- TaW, film, in (100) orientation,, about 11 Å thick, with Ti for the outermost Ta: r2SCAN work function φ 3.77 eV
- HfTi2N3 in P-3m1, trigonal, (10-10)-oriented surface, 10.6 Å film: PBEsol work function φ 4.09 eV